Within SevenNet-0 (machine-learned potential), Ge1 Se4 Ti1 in Cmmm, orthorhombic (remark: without LO-TO splitting) is found to have a top zone-centre optical mode of 261 cm^-1.